DFT results

r2SCAN+rVV10 run on trigonal Sb2Te (0001) grown on β′-TaRu (101) finished: work of separation = 1.79 J/m^2, minimum atom–atom distance between film and substrate = 2.62 angstrom, contact potential difference V_CPD = -0.250 eV